Computed values

- 4H-SiC in #186, complex of a carbon interstitial and a fluorine interstitial (Cᵢ–Fᵢ): r2SCAN meta-GGA (remark: the host may rearrange around C_i–F_i(+1)) binding energy for Cᵢ²⁺ + Fᵢ⁻ ⇌ (Cᵢ-Fᵢ)⁺ (energy cost of separating the pair) 2.04 eV
- monoclinic ZrO₂, complex of a titanium dopant on a zirconium site and an yttrium dopant on a zirconium site (Ti(Zr)–Y(Zr)): HSE06 hybrid DFT (remark: the host may rearrange around Ti_Zr–Y_Zr(+1)) binding energy for Ti(Zr)⁺ + Y(Zr)⁰ ⇌ (Ti(Zr)-Y(Zr))⁺ (energy cost of separating the pair) 0.35 eV
- quartz (SiO₂) in #154, complex of a hafnium dopant on a silicon site and a sulfur dopant on an oxygen site (Hf(Si)–S(O)): HSE06 hybrid DFT binding energy for EF at midgap (energy cost of separating the pair) 0.12 eV, binding energy for neutral defects (energy cost of separating the pair) 0.12 eV
- beta-Ga₂O₃, complex of an indium dopant on a gallium site and a lithium dopant on a gallium site (In(Ga)–Li(Ga)): HSE06 hybrid DFT binding energy for In(Ga)⁰ + Li(Ga)⁰ ⇌ (In(Ga)-Li(Ga))⁰ (energy cost of separating the pair) 0.10 eV, binding energy for In(Ga)⁰ + Li(Ga)⁻ ⇌ (In(Ga)-Li(Ga))⁻ (energy cost of separating the pair) 0.07 eV, binding energy for In(Ga)⁰ + Li(Ga)²⁻ ⇌ (In(Ga)-Li(Ga))²⁻ (energy cost of separating the pair) 0.00 eV